| Crystal | Space group | System | Method | Remark | Result |
|---|---|---|---|---|---|
| gas-phase reaction BiH2(iPr) → BiH3 + propene | - | - | ωB97M(2)//PBE0-D3(BJ) | not checked against measurements | ΔrH(298 K) 91.8 kJ/mol |
| gas-phase dissociation MoCl2(NCMe)⁺ (rearranged) → MoCl2⁺ + MeCN | - | NCMe: acetonitrile | ωB97M-V//ωB97X-D3(BJ) | not checked against measurements | ΔE_diss(0 K) 2.88 eV |
| free-standing (111) slab of polar orthorhombic (Pca21) HfO2 with 5 cation layers | - | polar direction c, strained -1.5% along both in-plane directions, no surface passivation | r²SCAN+rVV10 | not checked against measurements; includes the effect of the field from its faces' net charge | surface excess energy per unit area, averaged over both sides and referenced to the equally strained crystal 1.709 J/m²; energy relative to the unstrained bulk monoclinic (P21/c) phase 530.4 meV per cation |
| Mo (110), bare | - | reaction GaMe3 → C3H8Ga* + H* (by C-H scission; GaMe3 = trimethylgallium) at a full inhibitor layer of (dimethylamino)trimethylsilane (bound by SiMe3(NMe2) → SiC5H14N* + ½ H2; 2.0 per nm²), lateral cell area: 1.54 nm² | r²SCAN+rVV10 | other bonds change too; the inhibitors move aside, over an unknown barrier | Bader charge on the reacting Mo atom in the transition state 0.28 e; Bader charge on the reacting C atom in the transition state -0.80 e; Bader charge on the reacting H atom in the transition state -0.16 e |
| gas-phase reaction As(OH) → As + OH | - | - | a collision-limit estimate on r²SCAN-D4//PBE0-D3(BJ) | not checked against measurements | upper-limit estimate of log10(k∞ / s⁻¹) at T = 200 °C -19.7; upper-limit estimate of log10(k∞ / s⁻¹) at T = 300 °C -13.6; upper-limit estimate of log10(k∞ / s⁻¹) at T = 400 °C -9.3 |
| YSi | Cmcm, #63 | 0.2 at.% Y-rich | r²SCAN + transition-state theory with r²SCAN vibrations | this method missed its lab check on diffusion in compounds; a lower path may exist | activation energy for net-transport (not tracer) diffusion of Y along the a axis at 300 °C 3.47 eV; base-10 logarithm of the net-transport diffusion coefficient of yttrium along [100], as distinct from its tracer value, in cm²/s at 100 °C -49.6; base-10 logarithm of the net-transport diffusion coefficient of yttrium along [100], as distinct from its tracer value, in cm²/s at 300 °C -33.2; base-10 logarithm of the net-transport diffusion coefficient of yttrium along [100], as distinct from its tracer value, in cm²/s at 400 °C -28.7; pre-exponential factor of the net-transport (not tracer) diffusion coefficient of Y along a 0.002 cm²/s; ΔV* for Y diffusion ∥ a (net transport, not tracer) 0.96 atomic volumes |
| the gas-phase dissociative electron attachment e⁻ + SF2Br → SF2⁻ + Br | - | - | PBE0-D3(BJ)//ωB97X-D3(BJ) | not checked against measurements | thermochemical onset at 0 K -0.76 eV |
| wurtzite-type ZnO with lithium substituted on 16.7% and aluminum on 16.7% of the cation sites | - | no applied stress, one SQS realization with cell contents Zn32Li8Al8O48 | LDA | not checked against measurements | κ⊥ (static, perpendicular to c, fixed strain) 8.75; ε33^S (static) 9.45 |